[LDA (VWN)] ordered Ta0.5Nb0.5Pd3 (P-6m2) (remark: doubtful: it includes the strain energy of another functional's geometry): excess enthalpy over a mechanical mixture of P63/mmc NbPd3 and P63/mmc TaPd3 = -0.724 meV/atom